Task: estimate the DFT (PBEsol) result for yttrium zirconium germanide (YZrGe) (P4/nmm).
Answer: volume per atom 22.4 Å³ per atom

Task: estimate the PBEsol+DMFT result for Hf2Zr2TiCrN6 (C2) (remark: not the ground state).
Answer: largest local d moment surviving at long times in the paramagnet 2.508 μ_B and largest instantaneous d-shell magnetic moment 2.789 μ_B

Q: What does HSEsol give for intermetallic BaAg2Sn3 (P6/mmm)?
A: The K_0 is 57 GPa.

Task: estimate the rVV10 result for ordered ZnCl1.5Br0.5 (Pmm2) (remark: without LO-TO splitting).
Answer: highest optical phonon frequency at Γ 290 cm⁻¹